At the r²SCAN on HSE06 geometries level, the Oᵢ–Oᵢ center in HfO₂ (hafnium dioxide) (space group No. 29) (charge +1, spin 1/2, about C1 symmetry, nucleus: O with 3 Hf at 2.04 to 2.18 Å, 2.44 Å from the atom with the most spin) (remark: this charge is never the stable one; the electron may be partly the host's own) shows a quadrupolar coupling constant χ of oxygen-17 of 1.13 MHz and a Voronoi spin population of the atom of 0.071 electrons.